Within RPBE, interstitial O at the coincidence interface of Si-terminated NiSi2(111) with O-terminated α-quartz SiO2(0001) (one solute atom per 0.88 nm², matched at 7:4 surface cells, rotated by 19.1°, SiO2 strained by 2.4% and 2.4%) (remark: not checked against measurements; an idealized interface, with no sites tried inside the SiO2; the partner has distorted; may depend strongly on the coverage) is found to have a segregation energy from an interstitial site in bulk NiSi2 (negative if bound) (most stable site) of -3.36 eV.